formula, symmetry, method, remark, alloy formation enthalpy from the P4/mmm parent compounds TiNi2Al3 and TiCo2Al3 [meV per atom]
Ti2Co3NiAl6, I4mm, DFT-LDA, doubtful: it includes the strain energy of another functional's geometry, 6.712